Q: What does DFT (PBEsol) give for alpha-WSi₂(001) surface (15.7 Å thick)?
A: The work function is 4.56 eV.
In the lab, WSi2 (I4/mmm) shows a work function of 4.62 eV.

Q: What does DFT (PBE) give for hexagonal ZrWN₂(112̄0) surface (No. 187) (5.5 Å thick)?
A: The work function is 3.18 eV.

Q: What does DFT (PBE) give for hcp Ag(0001) surface (7.2 Å thick)?
A: The work function is 4.58 eV.
Measurements on Ag (Fm-3m) find a work function of 4.6 eV.

Q: What does DFT-LDA give for tetragonal WGeSi(110) surface (No. 107) (6.9 Å thick)?
A: The work function is 4.62 eV.

Q: What does DFT (PBE) give for the (100) surface of BaSn (Cmcm) (10.7 Å film)?
A: The work function is 2.88 eV.

Task: estimate the optB88-vdW result for trigonal PtSb₂(101̄0) surface (No. 164) (6.9 Å thick).
Answer: work function 4.66 eV

Task: estimate the optB88-vdW result for a (010) film of CoFe (about 10 Å thick ({110} on the underlying cubic axes)).
Answer: work function 5.18 eV

Q: What does DFT (PBE) give for trigonal LiAg₂(0001) surface (No. 164) (20.4 Å thick)?
A: The work function is 3.97 eV.

Q: What does PW91 give for hexagonal close-packed Ru(101̄0) surface (14.0 Å thick)?
A: The work function is 4.86 eV.
As measured, it has a work function of 4.6 eV (single crystal, (10-10) face, recommended from several methods).

Q: What does DFT (PBEsol) give for orthorhombic NiSi(001) surface (No. 62) (8.3 Å thick)?
A: The work function is 4.48 eV.
As measured, NiSi (Pnma) has a work function of 4.82 eV.

Q: What does DFT (PBEsol) give for the (11-20) surface of WCr2P3 (P-6m2) (6.2 Å film) (remark: doubtful)?
A: The work function is 4.70 eV.

Task: estimate the r2SCAN meta-GGA result for a (001) slab of Ca₂CuO₃ (approx. thickness 12 Å, Mg instead of the outermost Ca).
Answer: work function 3.99 eV